Calculated properties

ZrNbNO3 in P21 was studied in WC (remark: doubtful: it includes the strain energy of another functional's geometry), where its formation energy equals -2.8 eV/atom. Mg3Y3Pt2Al in P-62m was studied in PET-OMAD-S (machine-learned potential), where its cell volume per atom equals 21 Å³ per atom. Within DFT (PBEsol), a (100)-cut slab of Pt4BaSi4 (roughly 13 angstroms thick, using the ordered phase's crystallographic axes, outermost platinum atoms replaced by iridium) is found to have a workfunction of 4.2 eV. AlGa4P4As in No. 119 was studied in PET-OMAD-S (machine-learned potential), where its cell volume per atom equals 21 Å³ per atom. Within HSE12, Fe substituting for Pd in PdIn in Pm-3m (12.5% Fe) is found to have a density of states N(E) averaged over approximately EF ± 0.4 eV of 0.274 states/eV per atom, a spin polarisation of the electronic states near the Fermi level of -5.32 % and a largest single-site spin moment (m_max) of 3.022 μ_B. A neutral vacant Al site in AlCuAg2 in No. 10 (32-atom supercell, referenced to the pure elements) was studied in DFT (PBEsol), where its E_f equals 1.3 eV. Within DFT (r2SCAN), W substituting for Sc (next to 3 As, 2 S and 1 Sb) in Sc6SbAs3S2 in P-1 (1 in 18) is found to have a length of lattice vector a of 3.885 angstrom, a lattice parameter b of 7.781 angstrom, a length of lattice vector c of 8.568 angstrom and an atomic volume change ΔΩ/Ω0 of 0.055 %. A neutral Ag interstitial in Sr3NiAg in P-1 (30-atom cell) was studied in DFT (r2SCAN), where its maximum host-atom displacement equals 0.121 angstrom. Within GAM, CrLaAs2 in No. 166 is found to have a density of states N(E) averaged over approximately EF ± 0.2 eV of 0.158 states/eV per atom, a mean Fermi velocity ⟨vF⟩ of 4.439 10⁵ m/s, a spin polarisation of the electronic states near the Fermi level of -2.82 % and a largest single-site spin moment (m_max) of 3.354 μ_B. Within rev-vdW-DF2, a 2D sheet of ZrHfSSe3 in No. 8 (layer count 2) is found to have a theoretical direct band gap of 0.496 eV. Within DFT (LDA), a Pd dopant on a Ru site in RhRuCaC2 in No. 119 (substituted fraction x = 1/5) (remark: doubtful: it includes the strain energy of another functional's geometry) is found to have an energy of substitution of 0.6 eV. Within r2SCAN+SOC, a neutral Pd-on-Cu antisite in InCuPd2 in No. 139 (32-atom supercell, referenced to the pure elements) (remark: doubtful: it includes the strain energy of another functional's geometry) is found to have an E_f of -0.3 eV. The (010) surface of CaKBrI2 in No. 11 (slab thickness = 4.6 Å) was studied in hybrid DFT (HSE06), where its CBM depth below vacuum equals 2.1 eV. The (10-10) surface of Al4PtSi in No. 166 (slab thickness = 7.3 Å) was studied in DFT (r2SCAN), where its surface formation energy equals 1.3 J m-2. The (100) surface of ZnMgO2 in No. 51 (slab thickness = 14.8 Å) was studied in vdW-DF2, where its CBM depth below vacuum equals 3.2 eV. HfPt3La2Ge4 in No. 115 was studied in hybrid DFT (HSE06), where its bulk modulus K equals 127 GPa.